DFT results

amorphous HfO2 surface bearing 6.7 OH groups per nm², reaction O-[C5H13O2Si]* + HfCp(NMe2)3 → O-Hf(C5H5)(NMe2)2* + [C5H13O2Si]NMe2* (HfCp(NMe2)3 = (cyclopentadienyl)tris(dimethylamido)hafnium) at a full inhibitor layer of trimethoxy(propyl)silane (bound by Si(nPr)(OMe)3 + H* → SiC5H13O2* + CH4O; 2.5 per nm²), less one molecule per cell,, in-plane cell area 1.19 nm² by r²SCAN+rVV10 (remark: an unconfirmed saddle; one patch of a glass that a learned potential made) => reacting Si···N separation at the transition state 1.75 angstrom, reacting Hf···O separation at the transition state 2.02 angstrom, reacting Si···O separation at the transition state 2.06 angstrom, reacting Hf···N separation at the transition state 3.68 angstrom
amorphous SiO2 with 4.1 OH per nm², reaction O-[C3H9Si]* + Ta(NMe2)5 → O-Ta(NMe2)4* + [C3H9Si]NMe2 (Ta(NMe2)5 = pentakis(dimethylamido)tantalum) at a full inhibitor layer of (dimethylamino)trimethylsilane (bound by SiMe3(NMe2) + H* → SiC3H9* + C2H7N; 2.8 per nm²), less one molecule per cell,, 1.45 nm² cell by r²SCAN+rVV10 (remark: one patch of a glass that a learned potential made; the slab has a lower form) => reacting Si···N separation at the transition state 1.89 angstrom, reacting Ta···O separation at the transition state 3.21 angstrom, reacting Si···O separation at the transition state 2.24 angstrom, reacting Ta···N separation at the transition state 2.38 angstrom
amorphous Al2O3 surface bearing 7.2 OH groups per nm², reaction O-[C3H9Si]* + Mo(NMe2)4 → O-Mo(NMe2)3* + [C3H9Si]NMe2 (Mo(NMe2)4 = tetrakis(dimethylamido)molybdenum) at a full inhibitor layer of (dimethylamino)trimethylsilane (bound by SiMe3(NMe2) + H* → SiC3H9* + C2H7N; 2.7 per nm²), in-plane cell area 1.11 nm² by r²SCAN+rVV10 (remark: one patch of a glass that a learned potential made; the slab has a lower form) => reacting Si···N separation at the transition state 2.26 angstrom, reacting Mo···O separation at the transition state 2.71 angstrom, reacting Si···O separation at the transition state 1.73 angstrom, reacting Mo···N separation at the transition state 2.14 angstrom
amorphous WO3 with 4.1 OH/nm² (model of the native oxide on W), reaction O-[C3H9Si]* + Hf(NMe2)4 → O-Hf(NMe2)3* + [C3H9Si]NMe2 (Hf(NMe2)4 = tetrakis(dimethylamido)hafnium) at a full inhibitor layer of (dimethylamino)trimethylsilane (bound by SiMe3(NMe2) + H* → SiC3H9* + C2H7N; 2.7 per nm²), in-plane cell area 1.46 nm² by r²SCAN+rVV10 (remark: a surface atom is drawn up, over an unknown barrier; an unconfirmed saddle; one patch of a glass that a learned potential made) => reacting Si···N separation at the transition state 1.97 angstrom, reacting Hf···O separation at the transition state 2.31 angstrom, reacting Si···O separation at the transition state 1.96 angstrom, reacting Hf···N separation at the transition state 2.28 angstrom